First-principles data

HgZnCdSe₃ (space group #9) by HSE -> shortest distance from Zn to its first shell of neighbours 2.473 Å, longest distance from Zn to its first shell of neighbours 2.496 Å
Zn6S5Te (space group Cm) by HSE -> shortest distance from Zn to its first shell of neighbours 2.318 Å, longest distance from Zn to its first shell of neighbours 2.596 Å